We ran r2SCAN meta-GGA on the (110) surface of Na4Sn3S8 (space group C2/c) and found that its surface energy per unit area is 0.2 J/m^2.

When monoclinic InNbO3 (space group C2/m, monoclinic) is calculated with HSE06 hybrid DFT, the calculated minimum direct band gap is 2.54 eV, the calculated E_gap with SO coupling is 2.46 eV, the D_calc is 4.90 g cm⁻³ and the formation energy ΔE_cp relative to the most competing phases is 73 meV per atom.

When tetragonal Zn2GeS4 (space group I-42m, tetragonal) is calculated with HSE06 hybrid DFT, the calculated electronic band gap is 3.6 eV.

We ran r2SCAN meta-GGA on orthorhombic YNiSi3 (space group Cmmm, orthorhombic) and found that its E_f is -0.7 eV/atom.

We ran r2SCAN meta-GGA on hexagonal YZnAl (space group P6_3/mmc, hexagonal) and found that its bulk elastic modulus is 75 GPa.

We ran r2SCAN meta-GGA on tetragonal NiCuGa4 (space group I4/mcm, tetragonal) and found that its mean energy for a set of vacant lattice sites is 0.74 eV.

When AcAlO3 (space group Pm-3m) (start: r²SCAN) is calculated with G₀W₀@r²SCAN, the minimum direct G0W0 band gap (r2SCAN starting point) is 6.26 eV and the difference between the direct and fundamental band gaps (G0W0 from r2SCAN) is 0.00 eV.

When trigonal K3BiAs6Se12 (space group P-3, trigonal) is calculated with r2SCAN meta-GGA, the V/N is 30 Å3/atom.

We ran r2SCAN meta-GGA on the (010) facet of orthorhombic HfZr2N (space group Cmc2_1, orthorhombic) (remark: on (010), with the saddle 0.98 eV below the gas) and found that its E_a(H2O(g) dissociative adsorption, r2SCAN) is 0.00 eV.

We ran r²SCAN+rVV10 on the (10-11) facet of NiAs-type aluminum arsenide (space group P6_3/mmc, hexagonal) and found that its electron work function is 5.0 eV.

When an indium-for-cadmium substitution in tetragonal CdZnSn2As4 (space group I-4, tetragonal) is calculated with a hydrogen-like model (on r²SCAN's band mass) (remark: a hydrogen-like estimate), the depth of the defect donor level from the conduction band edge (HSE06 hybrid functional) is 0.00 eV and the HSE06-calculated depth ΔE of the deepest defect level from the closer of E_c and E_v is 0.00 eV.

We ran HSE06 hybrid DFT on HgZn2Te3 (space group Cmc21) and found that its calculated minimum direct band gap is 1.47 eV and its calculated E_gap with SO coupling is 1.16 eV.

We ran the study of doping limits (r²SCAN, against HSE06's band edges) on tetragonal Ag2HgSiS4 (space group I-42m, tetragonal) and found that its n-type doping limit below the conduction band minimum is 0.45 eV, its p-type doping limit above the VBM is 0.35 eV and its higher of the two doping limits, each measured into the gap from its band edge is 0.45 eV.

We ran RPA on RPBE's orbitals, for r²SCAN+rVV10's lowest face on WC-type HfS (space group P-6m2) and found that its surface formation energy calculated within the random-phase approximation (RPA) is 1.89 J/m^2.

We ran r2SCAN meta-GGA on the (001) facet of stannite copper magnesium tin selenide (remark: on (001), next to Cu and Se) and found that its E_a(H2(g) dissociative adsorption, r2SCAN) is 1.714 eV, its r²SCAN transition state energy for dissociative chemisorption of H2 is 1.71 eV and its E_FS(H2 dissociation, adjacent fragments, r²SCAN) is 1.67 eV.

We ran r²SCAN+rVV10 on a neutral tellurium vacancy in trigonal BiSb2Te3 (space group P-3m1, trigonal) (Te-rich) and found that its energy of formation is 1.6 eV.